Simulation summary

Ru2BaO6(10-11) slab [P-31m], terminated by 2 O, with Ru beneath; r2SCAN; filled surface states above valence top: 0.36 eV; tensile surface stress averaged over directions: 0.1 N/m
Bi2Mg4O9 [P-3c1], (10-10) surface, ending in O over Mg2O, O, O and Bi2O, from the bulk band edges; HSE06; ionization potential: 7.64 eV